Compound, Space group, Case, Functional, Remark, Calculated maximum bandgap in the neighbourhood of the Fermi energy [eV], Calculated occupied-unoccupied gap [eV]
InAlO3, R32, -, TASK, -, 4.228, 4.228
Ga4Se3S, P3m1, "substitutional Zn impurity at the Ga site (site 3 of 4), 1 out of 16", PBE+D3(BJ), "doubtful: the moment doesn't fit the electron count, so bands are partly filled on this k-mesh", 0.453, 0.000
Sn3Si8Ge, P31m, "neutral Ge-on-Si antisite defect (next to 1 Ge, 2 Si and 1 Sn), 36-site supercell", hybrid DFT (HSE06), -, 0.361, 0.361
SnSi4C5, R3m, "Ge substituting for Sn, 1 in 4", PBE0@PBE, -, 2.750, 2.750
Li2TaNbO6, Amm2, "neutral Nb-on-Li antisite defect, 30-site supercell", HSE06@PBE, -, 3.109, 1.121
CsAg3S2, C2/m, "substitutional As impurity at the S site (site 1 of 2), 1 out of 12", DFT (r2SCAN), -, 0.657, 0.000
Ba2MnO3, C2/c, -, r2SCAN+rVV10, not the ground state, 1.306, 1.306
Mo4S2Se3Te3, P3m1, "neutral Te vacancy (site 2 of 3), 36-atom cell", hybrid DFT (HSE06), -, 0.281, 0.281